DFT results

| compound | symmetry | case | theory | result | experiment |
|---|---|---|---|---|---|
| TiWO5 | I4mm | - | GW (G0W0@PBEsol) | calculated smallest direct gap 2.023 eV | - |
| Cu₂Pt₂Co | R3m | -3% uniaxial strain along [11-20] | EAM (force field) | volume 12.5 Å³ per atom | - |
| BiSbTe₃ | - | 2D form, +1.5% uniaxial strain in its plane, at right angles to a shortest lattice vector, other dimensions held | HSE06@PBE | calculated band gap 1.12 eV | - |
| wurtzite GaN | - | - | HSEsol | calculated band gap 3.18 eV | band gap = 3.5 eV (bulk) |
| FeRuSr₂O₆ | P4/mmm | - | HSEsol | largest spin moment on one atom 3.963 μB | - |
| Ge₂ZrTiO₆ | P4/mmm | - | PBE | lattice constant a 4.036 Å; lattice constant c 7.976 Å; density 4.862 g/cm³; mean distance to the nearest neighbour 2.116 Å | - |
| PbCdFe₄Mn₂ | R-3m | - | LDA | density of states within about 0.2 eV of the Fermi level 1.449 states/eV per atom; spin polarisation near the Fermi level -35.17 %; largest spin moment on one atom 2.491 μB | - |
| Zr2Ga3Al3 | I-4m2 | -0.8% biaxial strain in the (001) plane | PBEsol | density of states within about 0.2 eV of the Fermi level 0.243 states/eV per atom; energy relative to the unstrained cell 1.790 meV/atom; mean in-plane stress, positive in tension -2.097 GPa | - |